Simulation summary

Calculations on HfSeH2 (R3m, no. 160) with DFT-LDA yield a second-order elastic constant C33 of 282.0 GPa, a second-order elastic constant C44 of 60.85 GPa, an isotropic Poisson ratio (VRH) of 0.237, an aggregate compressional wave velocity V_P of 4.968 km/s, a v_t (polycrystal) of 2.915 km/s and a Debye temperature from elastic wave velocities of 427.6 K. With HSEsol, we obtain for TiTa2SiC4 (P3m1, no. 156) a second-order elastic constant C33 of 374.8 GPa, a second-order elastic constant C44 of 61.21 GPa, an isotropic Poisson ratio (VRH) of 0.321, an aggregate compressional wave velocity V_P of 6.445 km/s, a v_t (polycrystal) of 3.309 km/s and a Debye temperature from elastic wave velocities of 474.8 K. With HSE06 hybrid DFT, we obtain for HfTiZn (P4/nmm, no. 129) a second-order elastic constant C33 of 159.5 GPa, a second-order elastic constant C44 of 118.8 GPa, an isotropic Poisson ratio (VRH) of 0.254, an aggregate compressional wave velocity V_P of 4.777 km/s, a v_t (polycrystal) of 2.745 km/s and a Debye temperature from elastic wave velocities of 345.9 K. With DFT (PBEsol), we obtain for V4Au (I4/m, no. 87) a second-order elastic constant C33 of 277.1 GPa, a second-order elastic constant C44 of 69.19 GPa, an isotropic Poisson ratio (VRH) of 0.344, an aggregate compressional wave velocity V_P of 5.497 km/s, a v_t (polycrystal) of 2.681 km/s and a Debye temperature from elastic wave velocities of 375.1 K. Calculations on Ti6Al2C (P4/mmm) with HSE06 hybrid DFT yield a second-order elastic constant C33 of 214.0 GPa, a second-order elastic constant C44 of 101.8 GPa, an isotropic Poisson ratio (VRH) of 0.235, an aggregate compressional wave velocity V_P of 7.920 km/s, a v_t (polycrystal) of 4.659 km/s and a Debye temperature from elastic wave velocities of 619.7 K. With HSE06 hybrid DFT, we obtain for LaIrGe2Sn (I4mm, no. 107) a second-order elastic constant C33 of 174.3 GPa, a second-order elastic constant C44 of 34.82 GPa, an isotropic Poisson ratio (VRH) of 0.311, an aggregate compressional wave velocity V_P of 4.299 km/s, a v_t (polycrystal) of 2.252 km/s and a Debye temperature from elastic wave velocities of 269.5 K. Calculations on Y2HfN3 (P-3m1, no. 164) with DFT (PBEsol) yield a second-order elastic constant C33 of 396.5 GPa, a second-order elastic constant C44 of 161.3 GPa, an isotropic Poisson ratio (VRH) of 0.206, an aggregate compressional wave velocity V_P of 6.968 km/s, a v_t (polycrystal) of 4.239 km/s and a Debye temperature from elastic wave velocities of 590.9 K. Calculations on Ag3BiTe4 (I4/mmm, no. 139) with DFT (PBEsol) yield a second-order elastic constant C33 of 134.3 GPa, a second-order elastic constant C44 of 12.69 GPa, an isotropic Poisson ratio (VRH) of 0.359, an aggregate compressional wave velocity V_P of 3.322 km/s, a v_t (polycrystal) of 1.557 km/s and a Debye temperature from elastic wave velocities of 176.0 K. Calculations on caesium zirconium chloride (Cs2ZrCl6) (P-3m1, no. 164) with DFT (PBEsol) yield a second-order elastic constant C33 of 19.74 GPa, a second-order elastic constant C44 of 4.14 GPa, an isotropic Poisson ratio (VRH) of 0.284, an aggregate compressional wave velocity V_P of 2.507 km/s, a v_t (polycrystal) of 1.378 km/s and a Debye temperature from elastic wave velocities of 146.9 K. Calculations on Pt3Au2 (P-3m1) with DFT (PBEsol) yield a second-order elastic constant C33 of 323.2 GPa, a second-order elastic constant C44 of 25.61 GPa, a ħω_p (directional average) of 6.889 eV, an in-plane Drude plasma frequency of 7.310 eV, an intraband plasma frequency ω_p (E ∥ c) of 5.957 eV and an orientation-averaged ρλ product of 6.285 10⁻¹⁶ Ω m². With HSE06+D3(BJ), we obtain for Cr3S2 (I4/mmm, no. 139) a second-order elastic constant C33 of 122.3 GPa, a second-order elastic constant C44 of 3.27 GPa and an isotropic Poisson ratio (VRH) of 0.318. With DFT (PBEsol), we obtain for PdPt2Al3 (P4/mmm, no. 123) a second-order elastic constant C33 of 222.3 GPa, a second-order elastic constant C44 of 88.25 GPa, a ħω_p (directional average) of 7.298 eV, an in-plane Drude plasma frequency of 7.649 eV, an intraband plasma frequency ω_p (E ∥ c) of 6.541 eV and an orientation-averaged ρλ product of 9.084 10⁻¹⁶ Ω m². Calculations on LaCu2Ga3 (P6/mmm) with AM05 yield a second-order elastic constant C33 of 199.9 GPa, a second-order elastic constant C44 of 75.37 GPa, an isotropic Poisson ratio (VRH) of 0.274, an aggregate compressional wave velocity V_P of 4.790 km/s, a v_t (polycrystal) of 2.673 km/s and a Debye temperature from elastic wave velocities of 345.7 K. With DFT (PBEsol), we obtain for NaBi2TaO6 (R3, no. 146) a second-order elastic constant C33 of 82.46 GPa, a second-order elastic constant C44 of 33.05 GPa, an isotropic Poisson ratio (VRH) of 0.322, an aggregate compressional wave velocity V_P of 3.642 km/s, a v_t (polycrystal) of 1.867 km/s and a Debye temperature from elastic wave velocities of 256.8 K. With vdW-DF3-opt2, we obtain for ordered LiBa0.5Ca0.5Sb (P-3m1, no. 164) a second-order elastic constant C33 of 60.54 GPa, a second-order elastic constant C44 of 30.71 GPa, an isotropic Poisson ratio (VRH) of 0.184, an aggregate compressional wave velocity V_P of 4.127 km/s, a v_t (polycrystal) of 2.569 km/s and a Debye temperature from elastic wave velocities of 279.9 K. Calculations on CaAg2SnSe4 (I-4, no. 82) with DFT (PBEsol) yield a second-order elastic constant C33 of 63.14 GPa, a second-order elastic constant C44 of 7.04 GPa, an isotropic Poisson ratio (VRH) of 0.426, an aggregate compressional wave velocity V_P of 3.361 km/s, a v_t (polycrystal) of 1.207 km/s and a Debye temperature from elastic wave velocities of 133.4 K.